crystal	symmetry	system	method	work function Φ [eV]
(10-10)-oriented hexagonal HoCo3Cu2 surface	#191	HoCo termination above Cu	DFT-r2SCAN	3.5
TaV4W	F-43m	(100) surface, ending in 2 V over W	DFT-r2SCAN	3.5
(1 0 1)-oriented tetragonal Ba4Mo3O10 surface	#139	Ba termination above O	DFT-r2SCAN	2.4
(1 1 4)-oriented tetragonal Ni3Pt4Sn surface	#139	Ni3Pt4Sn termination above Ni3Pt4Sn	DFT-r2SCAN	4.9
(1 0 0)-oriented C15 LaNi2 surface	#227	half a plane of La termination above 2 Ni	DFT-r2SCAN	2.8
Laves phase U2Fe3Ge	P63/mmc	(10-11) surface, ending in half a plane of UFe over U	DFT-r2SCAN	2.9
(0 0 1)-oriented tetragonal La2Pd4GaSi3 surface	#115	Pd termination above GaSi	DFT-r2SCAN	4.3
(0 1 0)-oriented orthorhombic Sc4Bi3Te surface	#65	Sc2Bi2 termination above Sc2BiTe	r²SCAN+rVV10	3.9
EuAuIn4	Cmcm	(010) surface, ending in half a plane of In over In	DFT-r2SCAN	4.1
(10-11)-oriented hexagonal Ru5Pt surface	#189	Ru termination above Pt	DFT-r2SCAN	4.7
Mg17GaAl11	Cm	(110) surface, ending in half a plane of Mg over GaAl	DFT-r2SCAN	3.8
(10-11)-oriented hexagonal CeCo3B2 surface	#191	B termination above CeCo2	DFT-r2SCAN	3.2